Relaxed structures from a DFT study of the aqueous cleavage of the Si-C bond of Si(OH)2F-CH3 (a cluster model of a low-k organosilicate) by NH2O⁻; 3 further explicit waters

They can include metastable forms and fragments. Learned potentials proposed many of the starting structures.

The reactants' complex (1 C, 1 F, 13 H, 1 N, 6 O and 1 Si atoms, charge -1, singlet), relaxed in B3LYP-D4 in a continuum of water:
23
pbc="F F F"
O -0.352 -0.41 -0.126
Si 0.876 -0.614 -1.126
O 2.235 0.155 -0.591
F 0.509 0.117 -2.559
C 1.281 -2.363 -1.576
O 0.157 1.175 1.876
N 1.448 1.688 1.547
O -2.503 0.936 -0.904
O -1.971 2.846 1.084
O -1.594 -2.518 0.923
H -2.344 1.247 -1.808
H 2.061 0.778 0.178
H 0.419 -2.854 -2.054
H 1.547 -2.94 -0.675
H 2.133 -2.408 -2.274
H 1.329 2.695 1.39
H -1.103 -1.738 0.533
H -1.682 0.411 -0.663
H -0.06 0.529 1.123
H -1.208 2.359 1.464
H -2.244 2.263 0.34
H -0.947 -2.952 1.498
H 2.011 1.598 2.399

The products' complex (1 C, 1 F, 13 H, 1 N, 6 O and 1 Si atoms, charge -1, singlet), relaxed in B3LYP-D4 in a continuum of water:
23
pbc="F F F"
O -1.055 1.335 2.559
Si -0.118 1.266 1.164
O -0.269 2.33 -0.119
F 1.003 2.328 1.913
C 2.057 0.625 -2.402
O -1.358 0.146 0.466
N -1.427 0.099 -0.961
O -1.916 -2.337 1.254
O 0.684 -2.501 0.059
O 1.052 0.051 1.043
H 1.207 1.218 -2.769
H -0.752 1.86 -0.835
H 2.787 0.486 -3.211
H 2.531 1.154 -1.562
H 1.695 -0.353 -2.056
H 0.882 -1.588 0.372
H -0.875 -0.713 -1.258
H -1.733 -1.376 1.055
H -1.889 0.851 2.471
H 1.931 0.325 1.343
H -1.831 -2.416 2.215
H -2.402 -0.125 -1.177
H -0.205 -2.662 0.436

An intermediate (1 C, 1 F, 13 H, 1 N, 6 O and 1 Si atoms, charge -1, singlet), relaxed in B3LYP-D4 in a continuum of water:
23
pbc="F F F"
O -0.491 -0.163 -0.556
Si -0.013 -0.117 0.997
O -0.04 1.408 1.763
F -1.604 -0.465 1.678
C 0.73 -1.628 1.832
O 1.827 0.369 0.562
N 1.968 1.635 -0.006
O -2.79 0.958 -1.147
O 0.801 0.96 -2.45
O -1.217 -2.497 -1.519
H 2.948 1.939 0.06
H -0.918 1.628 2.104
H 1.73 -1.89 1.455
H 0.067 -2.497 1.699
H 0.816 -1.451 2.918
H 0.273 0.448 -1.729
H 1.677 1.608 -1.015
H -1.921 0.517 -0.877
H -0.95 -1.603 -1.132
H -2.156 -2.402 -1.732
H -3.437 0.641 -0.501
H 1.373 2.309 0.506
H 1.328 0.292 -2.912

An intermediate (1 C, 1 F, 13 H, 1 N, 6 O and 1 Si atoms, charge -1, singlet), relaxed in B3LYP-D4 in a continuum of water:
23
pbc="F F F"
O -0.668 1.654 2.134
Si -1.227 0.846 0.758
O -0.851 1.525 -0.757
F -2.703 1.825 0.793
C -2.226 -0.737 0.876
O 0.309 -0.09 0.69
N 1.54 0.61 0.522
O 3.382 -1.281 -0.255
O -0.023 -0.229 -2.761
O 0.742 -2.227 -0.879
H -1.275 2.345 2.434
H -1.501 2.179 -1.052
H -1.61 -1.644 0.954
H -2.868 -0.834 -0.016
H -2.898 -0.696 1.749
H -0.321 0.419 -2.083
H 1.698 1.142 1.384
H 3.878 -0.913 -1.001
H 2.772 -0.537 0.044
H 1.389 1.31 -0.213
H 0.27 -0.997 -2.225
H 1.718 -2.169 -0.841
H 0.473 -1.502 -0.253

An intermediate (1 C, 1 F, 13 H, 1 N, 6 O and 1 Si atoms, charge -1, singlet), relaxed in B3LYP-D4 in a continuum of water:
23
pbc="F F F"
O -0.951 0.112 -1.324
Si 0.592 -0.487 -0.529
O 0.526 0.972 0.501
F 0.455 -1.884 -1.613
C 2.013 -1.337 0.451
O -0.58 -1.41 0.73
N -1.837 -0.836 0.908
O -0.777 1.052 2.789
O -0.957 2.717 -1.823
O 1.612 0.36 -1.71
H -2.043 -0.304 0.031
H 0.24 1.754 0.005
H 2.329 -0.74 1.324
H 2.903 -1.472 -0.188
H 1.733 -2.335 0.826
H -0.162 2.894 -2.346
H -1.814 -0.184 1.719
H -0.204 1.04 1.961
H -1.145 -0.434 -2.098
H 1.83 -0.232 -2.442
H -0.256 0.591 3.463
H -2.548 -1.562 1.064
H -0.961 1.724 -1.699
